Compound  Space group  Theory  Distance to the next valence band [eV]
strontium molybdenum oxide Sr3MoO6  P21/c, no. 14  r2SCAN  0.00
Y2(SeO4)3  R-3c, no. 167  r2SCAN  0.00
lithium thallium oxide LiTl3O2  C2/m, no. 12  r2SCAN+rVV10  0.28
K2Pd(SO4)2  P-1, no. 2  r2SCAN  0.09
C16H13ClINO  P-1, no. 2  r2SCAN+rVV10  0.02
tantalum iridium gallium antimonide Ta2Ir2GaSb  I-42d, no. 122  r2SCAN  0.00
C3H8ON2  Fdd2, no. 43  r2SCAN+rVV10  0.00
C3H5ClN4O4  P21/c, no. 14  r2SCAN+rVV10  0.00
ordered Hg0.5Zn0.5Te  Cm, no. 8  r2SCAN+rVV10  0.01
Sb2O(SO4)(TeO3)  P-1, no. 2  r2SCAN  0.23
scandium gallium oxide Sc3Ga5O12  Ia-3d, no. 230  r2SCAN  0.00
C12H19N3O4  Pc, no. 7  r2SCAN+rVV10  0.00
ZnB12H12  P-1, no. 2  r2SCAN+rVV10  0.00
Ba3H5Cl  Cmcm  r2SCAN  0.33
thallium barium yttrium fluoride TlBa2YF8  I-4m2, no. 119  r2SCAN  1.80
francium potassium thallium bromide Fr2KTlBr6  Fm-3m, no. 225  r2SCAN+rVV10  0.00